Calculated properties

HISS gives S on O's site next to a vacancy of O in α-quartz SiO2 (space group P3221) (net spin 1 μB at charge +1 and 0 μB at charge 0, in a metastable form at charge +1) (remark: one charge is never the lowest (negative U); such values missed their lab check) a vertical emission energy if radiative (electron capture at charge +1) of 5.51 eV, a vertical photoionization energy (electron release from charge 0) of 7.78 eV, a vertical emission energy if radiative (hole capture at charge 0) of 1.19 eV and a vertical photoionization energy (hole release from charge +1) of 3.46 eV.
B2GP-PLYP-D3(BJ)//ωB97X-D3(BJ) predicts that the dissociative (e,2e) reaction of gas-phase GeF₂Br₂ leading to neutral GeFBr₂ and the F⁺ ion (remark: not checked against measurements) has a thermochemical threshold energy at 0 K of 22.42 eV.
r2SCAN ΔSCF predicts that the N(O)–Hᵢ complex in zircon-type HfSiO₄ (charge 0, atom: O with 1 Si at 1.63 Å and 2 Hf at 2.14 to 2.29 Å, 2.1 Å from the defect) (remark: such values missed their lab check) has a core-level O 1s binding-energy shift (relative to the perfect crystal) of 0.09 eV, an initial-state part of the O 1s shift (relative to the perfect crystal) of 0.15 eV and a final-state (screening) part of the O 1s shift (relative to the perfect crystal) of -0.06 eV.
PBEsol predicts that polar o-ZrO₂ co-doped with cation-site Y (12.5%) and anion-site F (6.25%) (0 GPa, Zr₂₈Y₄O₆₀F₄ quasirandom supercell, single configuration) has a mean static permittivity (at fixed strain) of 25.0, a static permittivity along the long axis a (at fixed strain) of 21.8, a static permittivity along b (at fixed strain) of 26.5 and a static permittivity along the polar axis c (at fixed strain) of 26.8.
HSE06 predicts that interstitial H near the interface of SiO2 on Si(110) (7.5 Å into the Si from interface 2, bonded to 2 Si at charge +1, bonded to 1 Si at charge -1, Fermi level at the VBM of Si, against H2 molecules) (remark: one site in one model; not checked against measurements) has a formation energy (charge +1) of 0.87 eV, a formation energy (charge 0) of 1.84 eV and a formation energy (charge -1) of 2.44 eV.
r2SCAN ΔSCF on r2SCAN+rVV10 geometries gives a surface Cu atom (bonded to 9 Cu, and to Br of the adsorbate; level with the adsorbate-free surface's top heavy atom; one of 3 alike) beside reacted BrF3 (split into Br (on Cu) and 3 × F (on Cu)) on bare Cu(111) (coverage 1.14 per nm²) (remark: its lab check passed, but had no case like this; other products may be lower) a core-level Cu 2p3/2 binding energy (from the Fermi level, calibrated to one measured line) of 932.63 eV, a core-level Cu 2p3/2 binding-energy shift (relative to the substrate's own line) of -0.17 eV, an initial-state part of the Cu 2p3/2 shift (relative to the substrate's own line) of -0.30 eV and a final-state (screening) part of the Cu 2p3/2 shift (relative to the substrate's own line) of 0.13 eV.
transition-state theory on rev-vdW-DF2//r2SCAN+rVV10 predicts that the reaction [C4H9O3P]H* + Hf(NMe2)4 → [C4H9O3P]Hf(NMe2)3* + HNMe2 (Hf(NMe2)4 = tetrakis(dimethylamido)hafnium) at a full inhibitor layer of butylphosphonic acid (bound by BuPO3H2 + OH* → PC4H10O3* + H2O; 4.7 per nm²), less one molecule per cell, on a-Ta₂O₅ (4.7 OH/nm²) (at a gas pressure of 10 Pa, in a 1.27 nm² simulation cell) (remark: not checked against measurements; one patch of a glass that a learned potential made; the reference layer relaxed to a lower form; the slab has a lower form; with estimated vibrations) has a log10 of the rate constant of the reaction from the adsorbed state in s⁻¹ (250 °C) of 11.1, a log10 of the reverse rate constant in s⁻¹ (250 °C) of 5.4 and a log10 of the reaction probability per collision (250 °C) of -2.1.
a mean-field microkinetic model on RPBE//rev-vdW-DF2 (worse than guessing on published processes) predicts that Mo growth on Mo(110) by thermal ALD with (EtCp)2MoH2 as the precursor followed by N₂H₄ as the co-reactant (doses: 10 Pa for 2 s then 100 Pa for 10 s, with 5 s purges) (remark: this model missed its lab check; the precursor already loosens a ligand as it lands; the model has no sink for the precursor's carbon, so any that stays limits growth; saturation is unsure, as dense layers rebuild the surface; no growth of Mo, with solid Mo2C favoured; that may be false, as this functional puts deposition too far uphill; not yet steady) has a net Mo growth per cycle (200 °C) of 0.014 atoms/nm².
HSE06 + one-dimensional multiphonon theory predicts that Au on Hf's site in monoclinic HfO2 (space group P21/c) (net spin 1 μB at charge -2 and 0 μB at charge -3) (remark: it has rearranged away from the named sites; the carrier changes its orbital on the way; one vibration describes it poorly; the host also self-traps holes; from an extrapolated curve; near or past the s-wave limit, so it only shows fast capture; depends on where the coupling is taken; such values missed their lab check badly, and real capture can be far faster) has a direct multiphonon capture cross-section at 300 K (hole capture at charge -3) of 8.3e-14 cm², a direct multiphonon capture cross-section at 150 K (hole capture at charge -3) of 6.3e-14 cm², a direct multiphonon capture cross-section at 450 K (hole capture at charge -3) of 1.1e-13 cm², a direct multiphonon capture coefficient at 300 K (hole capture at charge -3) of 5.5e-07 cm³/s and an activation energy of the capture cross-section near 300 K (hole capture at charge -3) of 0.02 eV.
optB88-vdW//rev-vdW-DF2 predicts that the formation of Ti(N(CH₃)₂)2Cl* and AlCl₃* from Ti(N(CH₃)₂)2Cl₂* and AlCl₂* on the Al termination of Al₃Ti(110) (remark: the same calculation in rev-vdW-DF2 missed its lab check) has an activation barrier from the separately adsorbed reactants of 0.44 eV.
r²SCAN gives the oxygen monovacancy in the near-interface region of HfO₂/SiO₂ on (001) Si₀.₇₅Ge₀.₂₅ under Si-matched in-plane strain (0.1 Å into the amorphous SiO2 from interface 1, the upper (001) face of Si0.75Ge0.25 against SiO2, at a site bonded to 2 Si) (remark: one site in one model; shallow levels aren't counted) a stable charge across the gap of Si0.75Ge0.25 of 0.00 e.
r²SCAN predicts that an O atom (bonded to 1 In and 3 Zn; to 4 Zn without the defect; 2.80 Å from the defect) at interstitial H (charge -1; as a hydroxyl; nearest metals Ga at 2.5 Å, Zn at 2.6 Å, Zn at 2.7 Å, In at 2.7 Å and Zn at 2.8 Å) in non-crystalline InGaZnO₄ formed by cooling at 270 kelvin per picosecond (remark: such values missed their lab check; a learned potential made the glass; it may ionize in a larger cell; metals trap two of the electrons, and in HSE06 such forms are almost never as stable as charge +1; includes a lasting rearrangement of the glass) has a quadrupole coupling C_Q of ¹⁷O of 3.02 MHz and a field-gradient asymmetry η of 0.87.
ωB97M-V//ωB97X-D3(BJ) predicts that the gas-phase dissociation Hf(NMe2)2(OH)⁺ → Hf(NMe2)(OH)⁺ + NMe2 (remark: not checked against measurements) has a dissociation energy at 0 K of 4.25 eV.
scalar-relativistic r2SCAN gives an isolated neutral Al–Cl atom pair (CM-frame energies, classical scattering off the repulsive wall of the lowest electronic state found) (remark: not checked against measurements) a momentum-transfer cross section (at 100 eV) of 3.03 Å², a momentum-transfer cross section (at 300 eV) of 1.58 Å², a momentum-transfer cross section (at 1000 eV) of 0.717 Å² and a momentum-transfer cross section (at 3000 eV) of 0.293 Å².
LAK + Landauer transport gives fluorine at the symmetric [11̄0] tilt boundary Σ3 (112) of fcc rhodium (replacing Rh, 2.83 solute atoms per nm²) (remark: the same calculation in r2SCAN missed its lab check on pure metals' clean boundaries; may not be converged) a specific resistance added to the clean boundary's of 0.123 fΩ m², a specific resistance of 0.470 fΩ m², a mean electron reflection probability of 52.3 % and a Landauer conductance per area of 1.112 ×10¹⁵ S/m².
B2GP-PLYP-D3(BJ)//ωB97X-D3(BJ) predicts that the gas-phase dissociative ionization e⁻ + 2-C5F8 → CF3CCCF2CF2 + F⁺ + 2 e⁻ (parent molecule: octafluoro-2-pentyne) (remark: this method's mean absolute error is over its lab check's limit) has a thermochemical threshold energy at 0 K of 22.57 eV.
RPBE//r2SCAN+rVV10 gives an otherwise bare Y₂O₃(111) slab in the bixbyite structure carrying 1.5 adsorbed HCl per nm² (1.94 nm^2 surface supercell) a shift of the vacuum level from the unmodified surface (against the potential deep in the slab) of 0.23 eV.
RPBE//rev-vdW-DF2 gives the reaction RuO4(g) + 1/3 (CH3)3CNH2(g) → Ru(s) + 4/3 CO2(g) + 1/3 NH3(g) + 4/3 H2O(g) (remark: this method missed its lab check, putting depositions too far uphill) an electronic reaction energy of -4.40 eV, a reaction free energy with each gas at 1 bar (200 °C) of -5.57 eV, a reaction free energy with each gas at 1 bar (300 °C) of -5.82 eV and a reaction free energy with each gas at 1 bar (400 °C) of -6.06 eV.
r2SCAN-D4//ωB97X-D3(BJ) gives the RhI + O channel of gas-phase RhOI dissociation (remark: not checked against measurements) a bond dissociation energy at 0 K of 4.25 eV.
r²SCAN predicts that the P(Ge)–Hᵢ complex in zinc blende Si₀.₅Ge₀.₅ (an ordered alloy, charge 0, C3v symmetry, local vibrational mode: the 3rd highest of 4, 2-fold degenerate) has a share of the mode's kinetic energy (on a Si 1.54 Å from the defect's H) of 0.34, a share of the mode's kinetic energy (on the defect's P) of 0.17, a share of the mode's kinetic energy (on a Si 2.32 Å from the defect's P, the highest in share of 3 such) of 0.08, a share of the mode's kinetic energy (on a Si 2.32 Å from the defect's P, the 2nd highest in share of 3 such) of 0.07, a share of the mode's kinetic energy (on a Si 2.32 Å from the defect's P, the 3rd highest in share of 3 such) of 0.07 and a share of the mode's kinetic energy (on a nearby Ge) of 0.04.
rev-vdW-DF2 predicts that the reaction Ni(iPr-amd)* → Ni* + iPr-amd* on Ni-terminated δ-Ni2Si(100) (axes b < a < c) (iPr-amd: N,N'-diisopropylacetamidinate) (remark: this method puts whole depositions too far uphill) has a reaction energy (each species adsorbed separately) of 0.05 eV.
rev-vdW-DF2 predicts that the reaction C2H6* → 2 CH3* on Al-terminated Al3Ta(110) (remark: not checked against measurements) has a reaction energy (each species adsorbed separately) of 0.16 eV.
B2GP-PLYP-D3(BJ)//ωB97X-D3(BJ) predicts that gaseous Bi(NH2)3 (name: triamidobismuth) (remark: not checked against measurements; the ion is at best metastable; a dipole-bound anion wouldn't show in this basis) has an adiabatic electron affinity of -0.03 eV.
PBEsol gives TiO₂:Al,H (rutile, 1 Al_Ti + 1 H_i in 8 f.u.) (coherent (110) epitaxy on MoO₂, most stable of the configurations tested, P1, ideal rutile setting with a ≤ b) (remark: not checked against measurements; undoped rutile TiO2 comes out much too soft; includes local shifts around the defects) a mean polar displacement of Ti along a of 0.055 Å, a mean polar displacement of Ti along b of 0.023 Å, a mean polar displacement of Ti along c of 0.035 Å and an ionic polarization from formal charges of 13.7 μC/cm².
r2SCAN+rVV10 with HSE06 band edges predicts that Mn(B) in h-BN (remark: this method missed its lab check on levels) has a zero phonon line (electron capture at charge +1) of 3.31 eV, a relaxation energy (electron capture at charge +1) of 0.48 eV, a mean phonon energy (electron capture at charge +1) of 133 meV, a lower bound on the Huang Rhys factor (electron capture at charge +1) of 3.6, a classical barrier to nonradiative capture (electron capture at charge +1) of 4.15 eV and an emission width at 300 K (electron capture at charge +1) of 0.60 eV.
ωB97M(2)//PBE0-D3(BJ) gives the gas-phase reaction Sc(OMe)3 + NH3 → Sc(NH2)(OMe)2 + MeOH (remark: not checked against measurements; the saddle lies below the separated products; the reactants first form a complex; the barrier from the reactants' complex may be much higher) an activation enthalpy at 298 K (one step, from separated reactants) of -23.9 kJ/mol.
PBEsol predicts that the symmetric (112)[11̄0] tilt boundary of a rutile SnO₂ bicrystal (remark: not checked against measurements) has a work of separation of 2.77 J/m².
r2SCAN ΔSCF predicts that an O atom (of a hydroxyl; neighbours Zn at 2.02 Å (which has 4 O), In at 2.16 Å (5 O), In at 2.34 Å (6 O); H at 1.010 Å; 1.01 Å from the defect) at interstitial H (charge +1; as a hydroxyl; nearest metals Zn at 2.4 Å, Zn at 2.6 Å, Zn at 2.6 Å, In at 2.7 Å and In at 2.8 Å) in a-InZnO (In:Zn = 1:2) (remark: a learned potential made the glass; without the cell's charged background, about 0.2 eV higher per unit of positive charge) has a core-level O 1s binding-energy shift (relative to its element's mean in the defect-free film) of 1.50 eV.
HSE06 predicts that Feᵢ diffusion in ordered Hf₀.₅Zr₀.₅O₂ (space group Pc) (an ordered alloy, path: the lowest for long-range travel along one line, charge +3) (remark: a change of spin could lower the barrier; not checked against measurements) has a migration barrier of 3.47 eV.
transition-state theory on HSE06-D3(BJ)//r2SCAN+rVV10 gives bis(cyclopentadienyl)dihydridomolybdenum adsorbed on a full inhibitor layer of aniline (bound by aniline + OH* → C6H6N* + H2O; 4.5 per nm²) on a-Al₂O₃ (7.2 OH/nm²) (at a gas pressure of 10 Pa, in a 1.11 nm² simulation cell) (remark: not checked against measurements; one patch of a glass that a learned potential made; the slab has a lower form; with estimated vibrations) a log10 of the equilibrium fractional coverage by the intact molecule, ignoring reactions (250 °C) of -8.7.
r2SCAN+rVV10 predicts that Y adatom on free-standing single-layer 1H-MoS₂ containing three empty S columns about one ring (at the site where it adsorbs) (remark: this method missed its lab check) has a distance from the sheet's mid-plane of 2.11 Å.
HSE06 (partly with r2SCAN force constants) + T-matrix gives Liᵢ in diamond-cubic Ge (space group Fd3̄m) (defect charge of +1) (remark: not checked against measurements) a resonant phonon-scattering frequency of 3.7 THz.